DFT results

PBEsol predicts that ordered Ta₁.₂₅Nb₀.₇₅MnIn (I4mm) (external pressure of 5 GPa) has a cell volume per atom of 16.1 A^3/atom.
PET-MAD-S 1.6 (machine-learned potential) gives MoV3S6Se2 (C2/m) a bulk elastic modulus of 71 GPa.
PBEsol predicts that MnFeRhGe (F-43m) (ε_biax = -1.6% in the (111) plane) has a cell volume per atom of 12.1 A^3/atom.
PBEsol predicts that ordered Ba₀.₂₅Sr₀.₂₅Ca₀.₅S₂ (P422) (remark: without LO-TO splitting) has a maximum zone-center phonon frequency (no LO-TO splitting) of 470 cm⁻¹.
PBEsol gives ordered Cd₀.₇₅Mg₀.₂₅S₀.₅Te₀.₅ (Pmm2) a softest optical mode frequency at q = 0 (negative if unstable) of 24.39 cm⁻¹.
r2SCAN predicts that ordered Ga₀.₂Al₀.₈As₀.₂Sb₀.₈ (R3m) has a cell volume per atom of 28.2 A^3/atom.
HSE06 predicts that SrZrN2 (I-42d) (at 1.5 GPa) has a ΔV/V of -2.130 %.
LDA predicts that K₃AsS₄ (I-43m) has a CBM effective mass of 0.61 m_0.